Computed values

crystal & space group & case & theory & remark & result \\
\hline
Sn$_2$LaLi & Cmcm, orthorhombic & - & DFT-r2SCAN & - & energy of formation -0.71 eV per atom \\
YB6 & P4/mmm & - & DFT-r2SCAN & - & lowest optical vibration at Γ -20 cm⁻¹; highest vibration at Γ, without the longitudinal shift 1345 cm⁻¹ \\
α-MnTe & - & - & DFT-r2SCAN & - & mean electron mass 0.76 electron masses \\
Pb$_2$NaRbTe$_3$ & R3m, rhombohedral & - & DFT-r2SCAN & - & energy of formation -0.75 eV per atom \\
Ca$_3$B$_2$N$_4$ & R$\bar{3}$m, rhombohedral & - & DFT-r2SCAN & - & electronic permittivity 3.97; lowest optical vibration 81 cm⁻¹; highest vibration at Γ, with the longitudinal shift 1821 cm⁻¹; polar coupling factor 1/ε∞ − 1/ε0 0.187 \\
InHg & P4/mmm, tetragonal & - & DFT-r2SCAN & - & density 10.27 g/cm³; cohesive energy 1.41 eV/atom; states at Fermi level 0.444 per eV per atom \\
Ag$_3$KO$_2$ & Ibam, orthorhombic & - & an independent-particle absorption spectrum (r²SCAN, shifted to HSE06's gap) & - & electronic permittivity by independent particles 5.13; long-wave birefringence by independent particles 0.088; long-wave refractive index by independent particles 2.27; spread of the onset of absorption between polarisations 0.45 eV; calculated height of the onset of absorption above the band gap 0.89 eV \\
Nb3Re3Si2B & P-62m & - & linear response in PBEsol & - & electron-phonon coupling λ 0.69 \\
K$_3$LuB$_2$O$_6$ & Pnnm, orthorhombic & - & DFT-r2SCAN & - & energy of formation -2.69 eV per atom \\
BeCs$_4$Sb$_2$ & R$\bar{3}$m, rhombohedral & - & DFT-HSE06 & - & calculated band gap 1.73 eV \\
GaScH & Cmcm, orthorhombic & - & DFT-r2SCAN & - & volume 13.3 Å³ per atom \\
IrBa$_2$B & P2$_1$/c, monoclinic & - & DFT-PBE & - & energy of formation -0.27 eV per atom \\
Co$_9$Y$_2$Li$_3$O$_{18}$ & C2/m, monoclinic & species: O2, start: crystal & DFT-r2SCAN & the crystal is unstable & energy to give off O2 1.24 eV per molecule \\
Sn$_2$MgCaP$_4$ & I$\bar{4}$, tetragonal & - & DFT-HSE06 & - & calculated band gap 1.94 eV \\
CaSb2O4 & C2/m & - & r²SCAN+rVV10 & - & hole mass in the heaviest direction 4.11 mₑ; holes' distance to the next band at their edge 0.26 eV; electrons' least distance to the next band, among the states near their edge 0.06 eV; holes' least distance to the next band, among the states near their edge 0.02 eV \\
SnKSb & P3m1, trigonal & - & r²SCAN+rVV10 & - & hole mass in the heaviest direction 1.20 mₑ; holes' distance to the next band at their edge 0.73 eV; electrons' least distance to the next band, among the states near their edge 1.44 eV; holes' least distance to the next band, among the states near their edge 0.59 eV; mean mass of the heavier carrier 0.33 mₑ; contrast between the electrons' and the holes' directions 16.1 \\
Ba(BF4)2 & C2/m & - & DFT-r2SCAN & - & energy of formation -3.50 eV per atom \\
Pt$_3$K$_2$Te$_4$ & Fmmm, orthorhombic & - & r²SCAN+rVV10 & - & net moment 0.00 μB per atom \\
BaHgBO3 & C2/m & - & HSE06+D3 & - & energy of formation -2.20 eV per atom \\
CoScGeH & P4/nmm, tetragonal & - & DFT-PBEsol & - & resistivity at 300 K 27.8 μΩ cm \\
RhGeSi$_2$As$_3$ & P1, triclinic & - & r²SCAN+rVV10 & without LO-TO splitting & top optical phonon 430 cm⁻¹ \\
Pd$_2$LiH$_2$ & P$\bar{3}$m1, trigonal & - & DFT-r2SCAN & - & energy of formation -0.31 eV per atom \\
TlRbI$_6$ & Pmn2$_1$, orthorhombic & - & r²SCAN+rVV10 & - & change of the mean refractive index with pressure 114.51 10⁻³ per GPa; largest stress-optic coefficient 105.53 per TPa; largest acousto-optic figure of merit for longitudinal sound 691.24 10⁻¹⁵ s³/kg; largest Brillouin figure n⁷p²/ρv 6261 10⁻⁹ m² s/kg \\
Th$_3$Li$_2$Si$_3$H & P$\bar{6}$2m, hexagonal & - & DFT-r2SCAN & - & density 7.02 g/cm³; cohesive energy 4.64 eV/atom; states at Fermi level 0.406 per eV per atom \\